First-principles data

At the HSE06-D3(BJ)//r2SCAN+rVV10 level, the reaction O-Ge(OMe)3* + H2O → O-Ge(OH)(OMe)2* + MeOH (co-reactant's ligand exchange; following O-H* + Ge(OMe)4 → O-Ge(OMe)3* + MeOH; the grafted Ge is bonded to one O of the surface) on (101) surface of α-cristobalite SiO$_2$ with 4.9 Q³ silanols per nm² (1.63 nm² surface cell) (remark: r2SCAN+rVV10 missed its lab check on barriers; a higher saddle may lie on the way) shows a largest minimum-to-saddle energy rise of 0.91 eV, a ΔE$_{TS}$ (vs. separated reactants) of 0.15 eV, a ΔE‡_rev, largest minimum-to-saddle increase of 0.78 eV and a largest energy rise from any state to any later state along the reaction coordinate, including product desorption of 0.91 eV.